We ran r2SCAN ΔSCF on a Zn interstitial (Znᵢ) in monoclinic InGaZnO₄ (space group #10) (Ga and Zn ordered in rows, charge +2, on the In site with 6 O at 2.17 to 2.23 Å, atom: Zn with 4 O at 1.93 to 1.94 Å, 1 In at 2.47 Å, 2 Zn at 2.67 Å and 1 Ga at 2.71 Å, part of the defect) (remark: such values missed their lab check, which had only other elements; metastable, as the same atoms form a lower defect) and found that its Zn 2p BE shift vs. pristine crystal is 1.43 eV, its initial-state term of ΔEB(Zn 2p) (defective minus perfect crystal) is 2.11 eV and its final-state term of the Zn 2p CLS (referenced to the defect-free bulk) is -0.68 eV.